Simulation summary

- gas-phase dissociative ionization e⁻ + HfMe → Hf + CH3⁺ + 2 e⁻: r²SCAN-D4//ωB97X-D3(BJ) (remark: not checked against measurements; an atom's spin-orbit lowering may be too small) thermochemical threshold energy at 0 K 13.05 eV
- gas-phase dissociative ionization e⁻ + AlMe2(SiH3) → AlMe(SiH3)⁺ + CH3 + 2 e⁻: CCSD(T)//ωB97X-D3(BJ) (remark: not checked against measurements) thermochemical threshold energy at 0 K 9.66 eV
- gas-phase dissociative ionization e⁻ + 1,3-C4F6 → C2F3⁺ + C2F3 + 2 e⁻, parent molecule: hexafluoro-1,3-butadiene: PBE0-D3(BJ)//ωB97X-D3(BJ) (remark: a ground state's spin is unsure) thermochemical threshold energy at 0 K 15.16 eV
- the gas-phase ion-pair formation e⁻ + SiCl3(OCH2CF3) → SiCl3⁻ + OCH2CF3⁺ (rearranged) + e⁻: B2GP-PLYP-D3(BJ)//ωB97X-D3(BJ) (remark: not checked against measurements) thermochemical threshold energy at 0 K 9.97 eV